Simulation summary

| compound | symmetry | functional | largest local spin moment inside an integration sphere [μB] | stabilization energy of the best altermagnetic state over the best competing magnetic state [meV per magnetic atom] | observed |
|---|---|---|---|---|---|
| Mn3ZnN | #11 | DFT-r2SCAN | 3.31 | -50 | Mn3ZnN (phase not stated): ordered moment 0.61 μB (for Mn, 4.2 K, first of two Mn sublattices, neutron diffraction) |